Crystal, Space group, Case, Functional, Result
LaAgSn, "Pnma, #62", recoil-free γ-ray resonance absorption by tin-119, DFT (r2SCAN), isomer shift against CaSnO3 or SnO2 (Sn) 1.77 mm/s; quadrupole splitting (Sn) -0.56 mm/s; field gradient Vzz (Sn) 5.89 ×10²¹ V/m²; field gradient's asymmetry (Sn) 0.97
ZnSnP2O7, "P-1, #2", recoil-free γ-ray resonance absorption by tin-119, DFT (r2SCAN), isomer shift against CaSnO3 or SnO2 (Sn) 3.76 mm/s; quadrupole splitting (Sn) 1.96 mm/s; field gradient Vzz (Sn) -20.7 ×10²¹ V/m²; field gradient's asymmetry (Sn) 0.95
LaMg2InSn, "I4mm, #107", recoil-free γ-ray resonance absorption by tin-119, DFT (r2SCAN), isomer shift against CaSnO3 or SnO2 (Sn) 1.85 mm/s; quadrupole splitting (Sn) -0.87 mm/s; field gradient Vzz (Sn) 10.5 ×10²¹ V/m²; field gradient's asymmetry (Sn) 0.00
MnIn2SnBr6, P21/c, 119Sn Mössbauer spectrum, r2SCAN+rVV10, isomer shift against CaSnO3 or SnO2 (Sn) 4.19 mm/s; quadrupole splitting (Sn) 0.14 mm/s; field gradient Vzz (Sn) 1.44 ×10²¹ V/m²; field gradient's asymmetry (Sn) 0.97
TlNpSn2I8, "P2/m, #10", recoil-free γ-ray resonance absorption by tin-119, DFT (r2SCAN), isomer shift against CaSnO3 or SnO2 (Sn) 4.02 mm/s; quadrupole splitting (Sn) 0.26 mm/s; field gradient Vzz (Sn) -3.02 ×10²¹ V/m²; field gradient's asymmetry (Sn) 0.44
AuAlSn, "P4/nmm, #129", recoil-free γ-ray resonance absorption by tin-119, DFT (r2SCAN), isomer shift against CaSnO3 or SnO2 (Sn) 2.39 mm/s; quadrupole splitting (Sn) 0.35 mm/s; field gradient Vzz (Sn) -4.25 ×10²¹ V/m²; field gradient's asymmetry (Sn) 0.00
Sc2RhSn, P4/mmm, 119Sn Mössbauer spectrum, DFT (r2SCAN), isomer shift against CaSnO3 or SnO2 (Sn) 1.98 mm/s; quadrupole splitting (Sn) 1.31 mm/s; field gradient Vzz (Sn) -15.8 ×10²¹ V/m²; field gradient's asymmetry (Sn) 0.00
CrSnS3, "P21/m, #11", recoil-free γ-ray resonance absorption by tin-119, r2SCAN+rVV10, isomer shift against CaSnO3 or SnO2 (Sn) 2.39 mm/s; quadrupole splitting (Sn) 0.51 mm/s; field gradient Vzz (Sn) -5.80 ×10²¹ V/m²; field gradient's asymmetry (Sn) 0.60
Y3RhPt2GaSn2, "Amm2, #38", recoil-free γ-ray resonance absorption by tin-119, DFT (r2SCAN), isomer shift against CaSnO3 or SnO2 (Sn) 1.70 mm/s; quadrupole splitting (Sn) 0.39 mm/s; field gradient Vzz (Sn) -4.67 ×10²¹ V/m²; field gradient's asymmetry (Sn) 0.07
cubic perovskite cesium trichlorostannate, -, recoil-free γ-ray resonance absorption by tin-119, r2SCAN+rVV10, isomer shift against CaSnO3 or SnO2 (Sn) 4.19 mm/s; quadrupole splitting (Sn) 0.00 mm/s
Cu2FeSnS4, I-42m, 119Sn Mössbauer spectrum, DFT (r2SCAN), isomer shift against CaSnO3 or SnO2 (Sn) 1.79 mm/s; quadrupole splitting (Sn) -0.10 mm/s; field gradient Vzz (Sn) 1.19 ×10²¹ V/m²; field gradient's asymmetry (Sn) 0.11
Ag5Ga2Sn, Immm, 119Sn Mössbauer spectrum, DFT (r2SCAN), isomer shift against CaSnO3 or SnO2 (Sn) 2.81 mm/s; quadrupole splitting (Sn) -0.10 mm/s; field gradient Vzz (Sn) 1.10 ×10²¹ V/m²; field gradient's asymmetry (Sn) 0.60
BaIn3Sn, Imm2, 119Sn Mössbauer spectrum, DFT (r2SCAN), isomer shift against CaSnO3 or SnO2 (Sn) 2.04 mm/s; quadrupole splitting (Sn) -0.17 mm/s; field gradient Vzz (Sn) 1.96 ×10²¹ V/m²; field gradient's asymmetry (Sn) 0.52
Sc8Al2Sn, C2/m, 119Sn Mössbauer spectrum, DFT (r2SCAN), isomer shift against CaSnO3 or SnO2 (Sn) 1.71 mm/s; quadrupole splitting (Sn) 0.34 mm/s; field gradient Vzz (Sn) -4.05 ×10²¹ V/m²; field gradient's asymmetry (Sn) 0.12
SrCaSn2, "P4/mmm, #123", recoil-free γ-ray resonance absorption by tin-119, DFT (r2SCAN), isomer shift against CaSnO3 or SnO2 (Sn) 2.23 mm/s; quadrupole splitting (Sn) 2.15 mm/s; field gradient Vzz (Sn) -25.9 ×10²¹ V/m²; field gradient's asymmetry (Sn) 0.09
CsZnSnBr5, "C2/c, #15", recoil-free γ-ray resonance absorption by tin-119, r2SCAN+rVV10, isomer shift against CaSnO3 or SnO2 (Sn) 4.21 mm/s; quadrupole splitting (Sn) 0.89 mm/s; field gradient Vzz (Sn) -10.7 ×10²¹ V/m²; field gradient's asymmetry (Sn) 0.24